Calculated properties

| formula | space group | theory | optical dielectric constant (real part, 633 nm) | imaginary relative permittivity (2nk) at 633 nm |
|---|---|---|---|---|
| monoclinic AgCu2TeS | P2_1/m | DFT (r2SCAN) | 4.2 | 1.3 |
| orthorhombic Sr3Ag11 | Immm | DFT (r2SCAN) | -13 | 9.0 |
| La3Pd4Zn4 | Immm | DFT (r2SCAN) | -7.3 | 15 |
| orthorhombic LaCuSn2 | Cmcm | DFT (r2SCAN) | -2.1 | 20 |
| trigonal SrCaCu2Zn2 | P-3m1 | DFT (r2SCAN) | -12 | 8.3 |
| tetragonal La2Ag4InSn3 | P-4m2 | DFT (r2SCAN) | -1.1 | 18 |
| tetragonal Zr4RhSi | P4/mcc | DFT (r2SCAN) | -3.6 | 22 |
| tetragonal La5PdIn4 | P4/mmm | DFT (r2SCAN) | -3.3 | 23 |
| monoclinic CaGa4 | C2/m | DFT (r2SCAN) | 4.7 | 29 |
| tetragonal Ti3Fe4Al | P4/mmm | DFT (r2SCAN) | 18 | 30 |
| La3YS4 | Cmmm | DFT (r2SCAN) | -3.6 | 2.2 |
| tetragonal ScCo2RhC | P4/mmm | DFT (r2SCAN) | 7.7 | 21 |
| tetragonal Mg2AgSn | P4/mmm | DFT (r2SCAN) | -7.3 | 25 |
| orthorhombic SrCuZn3 | Cmcm | DFT (r2SCAN) | -17 | 15 |
| monoclinic Ag4Au2In | C2/m | DFT (r2SCAN) | -13 | 12 |
| orthorhombic Sr2PtAu | Amm2 | DFT (r2SCAN) | 3.9 | 12 |
| monoclinic Ba3Mg7Ge4 | C2/m | DFT (r2SCAN) | 6.2 | 19 |
| cubic Sr2NiRuO6 | Fm-3m | r2SCAN+U | 11 | 3.4 |
| tetragonal Zr3Cu4Sn4 | I-42m | DFT (r2SCAN) | 4.3 | 21 |
| tetragonal Nb4AgAu5 | P4/mmm | DFT (r2SCAN) | -10 | 18 |
| cubic Ba2YTiO6 | Fm-3m | DFT (r2SCAN) | 3.3 | 0.79 |
| tetragonal La2YAg5 | I4/mmm | DFT (r2SCAN) | -8.4 | 14 |
| rhombohedral Ni2AuGe4 | R-3m | DFT (r2SCAN) | -3.3 | 25 |
| TiBi | P63/mmc | DFT (r2SCAN) | 8.8 | 18 |